{"formula": "Ru (0001), bare", "case": "reaction [C6H15O3Si]* + Hf(NMe2)4 → NMe2* + [C6H15O3Si]Hf(NMe2)3* (Hf(NMe2)4 = tetrakis(dimethylamido)hafnium) at a full inhibitor layer of trimethoxy(propyl)silane (bound by Si(nPr)(OMe)3 → SiC6H15O3* + ½ H2; 1.9 per nm²), supercell area of 1.57 nm²", "xc": "r2SCAN+rVV10", "remark": "not checked against measurements", "ΔE_r for forming the adsorbed products from the non-interacting reactants [eV]": 0.04}
{"formula": "loss of one Br atom from adsorbed MoBr2 to the Mo(111) surface, leaving MoBr* and Br*", "xc": "RPBE//rev-vdW-DF2", "remark": "this method puts whole depositions too far uphill", "reaction energy for separately adsorbed reactants and products [eV]": -0.09}